First-principles data

MACE-MPA-0 (machine-learned potential) run on ordered Cd0.2Hg0.8Se0.8Te0.2 (No. 119) finished: E_form = -0.29 eV atom⁻¹